ωB97M-V//ωB97X-D3(BJ) predicts that the SOF<sub>3</sub>⁻ + F dissociation channel of isolated SOF<sub>4</sub>⁻ (remark: not checked against measurements) has an energy of dissociation at 0 K of 1.75 eV.
ωB97M-V//ωB97X-D3(BJ) predicts that the gas-phase dissociation GeF2Br2⁺ → GeFBr2⁺ + F (remark: not checked against measurements) has an energy of dissociation at 0 K of 2.45 eV.
ωB97M-V//ωB97X-D3(BJ) predicts that the gas-phase dissociation ZrCl2(OMe)2⁺ → ZrCl2(OMe)⁺ + OCH3 (remark: not checked against measurements) has an energy of dissociation at 0 K of 2.06 eV.
ωB97M-V//ωB97X-D3(BJ) gives gas-phase bond cleavage in MoBr(CO)2⁻ yielding Mo(CO)2 + Br⁻ (remark: not checked against measurements; a ground state's spin is unsure) an energy of dissociation at 0 K of 2.90 eV.
ωB97M-V//ωB97X-D3(BJ) predicts that the gas-phase unimolecular decomposition of the AlH(SiH<sub>3</sub>) cation to Al(SiH<sub>3</sub>) + H⁺ (remark: not checked against measurements) has an energy of dissociation at 0 K of 9.01 eV.
ωB97M-V//ωB97X-D3(BJ) gives the gas-phase dissociation Zr(NH2)(NMe2)2⁺ → Zr(NH2)(NMe2)⁺ + NMe2 (remark: not checked against measurements) an energy of dissociation at 0 K of 4.26 eV.
ωB97M-V//ωB97X-D3(BJ) gives the gas-phase dissociation RhCp(CO)(NMe3)⁺ → RhCp(NMe3) + CO⁺ (remark: not checked against measurements) an energy of dissociation at 0 K of 10.21 eV.
ωB97M-V//ωB97X-D3(BJ) predicts that the gas-phase dissociation BH2Et⁺ → BHEt + H⁺ (remark: not checked against measurements) has an energy of dissociation at 0 K of 7.79 eV.
ωB97M-V//ωB97X-D3(BJ) gives rearranged WHF<sub>5</sub>⁺ → WHF<sub>4</sub> + F⁺ (gas phase) (remark: not checked against measurements) an energy of dissociation at 0 K of 12.79 eV.
ωB97M-V//ωB97X-D3(BJ) gives the gas-phase dissociation GeMe2I⁻ → GeMe2 + I⁻ (remark: not checked against measurements; a structure keeps a stray imaginary mode) an energy of dissociation at 0 K of 1.12 eV.
ωB97M-V//ωB97X-D3(BJ) gives the gas-phase dissociation IrBr(CO)2⁻ → Ir(CO)2 + Br⁻ (remark: not checked against measurements) an energy of dissociation at 0 K of 2.04 eV.
ωB97M-V//ωB97X-D3(BJ) gives the gas-phase dissociation OsMe⁺ → Os + CH3⁺ (remark: not checked against measurements) an energy of dissociation at 0 K of 4.32 eV.
ωB97M-V//ωB97X-D3(BJ) predicts that the gas-phase dissociation Ti(NCO)(OMe)3⁺ → Ti(NCO)(OMe)2⁺ + OCH3 (remark: not checked against measurements) has an energy of dissociation at 0 K of 1.87 eV.
ωB97M-V//ωB97X-D3(BJ) gives the gas-phase dissociation Ti(iPr)Cl3⁺ → TiCl3⁺ + iPr (remark: not checked against measurements) an energy of dissociation at 0 K of 2.19 eV.
ωB97M-V//ωB97X-D3(BJ) predicts that the gas-phase dissociation SiF2(OMe)⁻ → SiF2⁻ + OCH3 (remark: not checked against measurements) has an energy of dissociation at 0 K of 4.59 eV.
ωB97M-V//ωB97X-D3(BJ) gives the gas-phase dissociation OiPr⁺ (rearranged) → Me2CO + H⁺ (parent molecule: isopropoxyl radical) (remark: not checked against measurements) an energy of dissociation at 0 K of 8.35 eV.
ωB97M-V//ωB97X-D3(BJ) gives the gas-phase dissociation InCl2(NH3)⁻ → InCl(NH3)⁻ (as loosely held pieces) + Cl (remark: not checked against measurements) an energy of dissociation at 0 K of 4.85 eV.
ωB97M-V//ωB97X-D3(BJ) gives the gas-phase dissociation IrO2(OH)2⁻ → IrO2(OH) + OH⁻ (remark: not checked against measurements; unsure, as CCSD(T) disagrees) an energy of dissociation at 0 K of 2.89 eV.
ωB97M-V//ωB97X-D3(BJ) predicts that the HfCl<sub>4</sub>⁻ + NH<sub>3</sub> dissociation channel of gas-phase HfCl<sub>4</sub>(NH<sub>3</sub>)⁻ (remark: not checked against measurements) has an energy of dissociation at 0 K of 0.59 eV.
ωB97M-V//ωB97X-D3(BJ) predicts that Al(SH)⁺(g) → Al(g) + SH⁺(g) (remark: not checked against measurements) has an energy of dissociation at 0 K of 5.80 eV.
ωB97M-V//ωB97X-D3(BJ) gives the gas-phase unimolecular decomposition of the GaH(NH<sub>2</sub>) cation to Ga(NH<sub>2</sub>) + H⁺ (remark: not checked against measurements) an energy of dissociation at 0 K of 7.95 eV.
ωB97M-V//ωB97X-D3(BJ) predicts that loss of F⁻ from gaseous BF(OH)⁻ to give B(OH) (remark: not checked against measurements) has an energy of dissociation at 0 K of 2.47 eV.
ωB97M-V//ωB97X-D3(BJ) gives the gas-phase dissociation GaMe2(NHtBu)⁺ → GaMe(NHtBu) + CH3⁺ (remark: not checked against measurements) an energy of dissociation at 0 K of 5.34 eV.
ωB97M-V//ωB97X-D3(BJ) gives the gas-phase dissociation SnH(OMe)3⁻ → Sn(OMe)3 + H⁻ (remark: not checked against measurements) an energy of dissociation at 0 K of 2.93 eV.
ωB97M-V//ωB97X-D3(BJ) gives the gas-phase dissociation Ta(O)H(OiPr)2⁻ → TaH(OiPr)2 + O⁻ (remark: not checked against measurements; a ground state's spin is unsure; the ion is at best metastable; a dipole-bound anion wouldn't show in this basis) an energy of dissociation at 0 K of 6.86 eV.
ωB97M-V//ωB97X-D3(BJ) gives the gas-phase dissociation SiF3(acac)⁺ (rearranged) → SiF3⁺ + acac (acac: acetylacetonato) (remark: not checked against measurements) an energy of dissociation at 0 K of 4.45 eV.
ωB97M-V//ωB97X-D3(BJ) predicts that the ReOCl⁻ + O dissociation channel of isolated ReO<sub>2</sub>Cl⁻ (remark: not checked against measurements) has an energy of dissociation at 0 K of 6.99 eV.
ωB97M-V//ωB97X-D3(BJ) predicts that the gas-phase dissociation MnMe(CO)4⁺ → MnMe(CO)3 + CO⁺ (remark: not checked against measurements; far from the other functionals; a ground state's spin is unsure) has an energy of dissociation at 0 K of 7.90 eV.
ωB97M-V//ωB97X-D3(BJ) predicts that the gas-phase fragmentation [W(OH)]⁺ → W⁺ + OH (remark: not checked against measurements) has an energy of dissociation at 0 K of 4.73 eV.
ωB97M-V//ωB97X-D3(BJ) predicts that the gas-phase dissociation BEtCl⁺ → BEt + Cl⁺ (remark: not checked against measurements) has an energy of dissociation at 0 K of 10.60 eV.
ωB97M-V//ωB97X-D3(BJ) gives the CuCl⁻ + PH<sub>3</sub> dissociation channel of gas-phase CuCl(PH<sub>3</sub>)⁻ (remark: not checked against measurements) an energy of dissociation at 0 K of 0.43 eV.
ωB97M-V//ωB97X-D3(BJ) gives the gas-phase dissociation TiCp(NMe2)3⁻ → Ti(NMe2)3 + Cp⁻ (remark: not checked against measurements) an energy of dissociation at 0 K of 2.26 eV.